indium gallium zinc oxide (InGaZnO$_{4}$) in P2/m, O$_{i}$-Hf$_{In}$ complex, Ga and Zn ordered in rows, charge +2, spin 1/2, on the In site with 6 O at a mean 2.19 Å, about Cs symmetry by PBEsol on HSE06 geometries => net spin on all the Ga atoms 0.00 electrons, net spin on all the Hf atoms -0.01 electrons, net spin on all the In atoms 0.02 electrons, net spin on all the O atoms 0.98 electrons, net spin on all the Zn atoms 0.01 electrons